Simulation summary

Calculations on SnPbS2 (R-3m) with DFT-HSE06 yield a frequency of the lowest Γ-point optical mode (negative values denote imaginary frequencies) of -56.31 cm⁻¹.
With DFT-r2SCAN, we obtain for Ba3ZnO (Pm-3m) a frequency of the lowest Γ-point optical mode (negative values denote imaginary frequencies) of 18.84 cm⁻¹.